With HSE06 hybrid DFT, we obtain for a sheet of Pt2SSe2Te (space group P21) (4 layers) an average electron effective mass of 0.71 m₀.
Calculations on Sr4SbTe2Cl (space group I4/mmm) with DFT (PBEsol) (remark: doubtful) yield an average electron effective mass of 0.36 m₀.
With DFT (PBEsol), we obtain for BiScSe3 (space group P2_1/m) an average electron effective mass of 0.54 m₀.
With SOGGA, we obtain for Cd2Mg2Te3S (space group Cm) an average electron effective mass of 0.14 m₀.
Calculations on Mg2Al2S3Te2 (space group P-3m1) with r²SCAN+D3(BJ) yield an average electron effective mass of 0.34 m₀.
With DFT (PBEsol), we obtain for BeMgC (space group F-43m) an average electron effective mass of 0.28 m₀.
With r²SCAN+rVV10, we obtain for Bi2SSeI2 (space group Pm) an average electron effective mass of 0.29 m₀.
Calculations on an ultrathin sheet of GaInSSe (space group P3m1) (2 ML) with PBEsol+D3(BJ) yield an average electron effective mass of 0.18 m₀.
Calculations on an ultrathin sheet of antimony trisulfide (space group P-1) (layer count 1) with DFT-LDA yield an average electron effective mass of 0.58 m₀.
With r2SCAN meta-GGA, we obtain for Zn2CaRb2Se2S2 (space group Cm) an average electron effective mass of 0.28 m₀.
Calculations on Bi2CaSrO6 (space group R3) with DFT-LDA yield an average electron effective mass of 0.44 m₀.
Calculations on Sn3HfZn4O12 (space group P-1) with r2SCAN meta-GGA yield an average electron effective mass of 0.25 m₀.
With DFT (PBEsol), we obtain for Sc2TiO5 (space group Cmcm) an average electron effective mass of 3.16 m₀.
With N12, we obtain for K4CuAgSbBi (space group Cm) an average electron effective mass of 0.19 m₀.
With BLYP, we obtain for ordered Sr0.8Ca0.2S (space group I4/mmm) (remark: doubtful) an average electron effective mass of 0.44 m₀.
Calculations on Ca8As4BrClI2 (space group P2/m) with r2SCAN meta-GGA (remark: doubtful) yield an average electron effective mass of 0.46 m₀.